1. La₂OS₂ in R-3m: r²SCAN+rVV10 formation energy -2.9 eV/atom
2. Ag₂Hg₂PdF₁₈ in P-3: HSEsol net magnetic moment 0.0 μB/atom
3. Ca₁₂Hf₅GeO₂₄ in P2/m: DFT (r2SCAN) net magnetic moment 0.0 μB/atom
4. SiTeS in P-1: r²SCAN+D4 density 3.48 g/cm³
5. CF₂ in Pnma, interstitial H atom: r²SCAN+rVV10, against HSE06's band edges defect's donor level, below the conduction-band bottom 5.45 eV, defect's acceptor level, above the valence-band top 4.27 eV, defect's deepest level, from the nearer band edge 2.65 eV
6. BaLa7As6S2 in Pmmm: r²SCAN+rVV10 bulk modulus 69 GPa
7. Zr3As3Te in I-43m: DFT (r2SCAN) volume 23 Å³/atom
8. SnO2 in Pbcn, (011) surface: r²SCAN+rVV10 surface energy 1.8 J/m2
9. TaMnCo2 in Fm-3m: DFT (r2SCAN) shear modulus 102 GPa, Young's modulus 262 GPa
10. BeSnP₂ in I-42d: DFT (r2SCAN) density 3.96 g/cm³, energy above competing phases 4 meV/atom, cohesive energy 3.75 eV/atom
11. Pb₃SnO₆ in R3: DFT (r2SCAN) net magnetic moment 0.0 μB/atom
12. Ac2MgGeO6 in C2/m, (31-1) surface: DFT (r2SCAN) ionization energy 6.1 eV
13. KCuPtS3 in P-31m: hybrid DFT (HSE06) theoretical band gap 1.6 eV
14. NaTi₃Ru₂IrAlBi in I-4m2: DFT-PBEsol volume 18 Å³/atom
15. YSnS₂I in Pnma: r²SCAN+rVV10 volume 30 Å³/atom
16. Li₂Pt₃As in R-3m: DFT (r2SCAN) density 11.50 g/cm³, energy above competing phases 35 meV/atom, cohesive energy 4.43 eV/atom, states at Fermi level 0.32 per eV per atom